{"compound": "cubic Co3Cr", "space_group": "Pm-3m, cubic", "method": "LDA (VWN)", "DOS near E_F (about ±0.4 eV) [states/eV per atom]": 1.544, "maximum local spin moment [μ_B]": 0.000}
{"compound": "monoclinic In3P2As", "space_group": "Cc, monoclinic", "system": "(010)-oriented surface, 12.6-Å-thick slab", "method": "MVS", "EA [eV]": 3.86}
{"compound": "orthorhombic Zr3N2", "space_group": "Immm, orthorhombic", "system": "neutral missing Zr atom (VZr) (site 1 of 2), supercell of 35 atoms, under zirconium-rich conditions", "method": "r²SCAN+SOC", "defect formation enthalpy ΔH_f [eV]": 3.76}
{"compound": "orthorhombic Ga4NP2Sb", "space_group": "Pmm2, orthorhombic", "system": "Se replacing Sb (SeSb), substituted fraction x = 1/4", "method": "r²SCAN+SOC", "ΔE_sub [eV]": -1.25}
{"compound": "CaF2", "space_group": "Fm-3m", "system": "Bi substituting for Ca, 1 in 8", "method": "PET-OMat-S+D3(BJ) (machine-learned potential)", "ΔE_sub [eV]": 7.48}
{"compound": "monoclinic TiLu2SiO7", "space_group": "Cm, monoclinic", "system": "S replacing O (SO) (site 3 of 5), substituted fraction x = 1/21", "method": "vdW-DF-C09", "remark": "doubtful: it includes the strain energy of another functional's geometry", "ΔE_sub [eV]": 3.52}
{"compound": "trigonal Sn8Co", "space_group": "P31m, trigonal", "system": "neutral missing Sn atom (VSn) (next to 1 Co and 8 Sn), supercell of 27 atoms, under cobalt-rich conditions", "method": "GGA-PBEsol", "defect formation enthalpy ΔH_f [eV]": 0.45}
{"compound": "tetragonal ZnRu4Hf5", "space_group": "P4/mmm, tetragonal", "system": "neutral missing Zn atom (VZn), 40 atoms/cell", "method": "r²SCAN+SOC", "DOS near E_F (about ±0.4 eV) [states/eV per atom]": 0.306}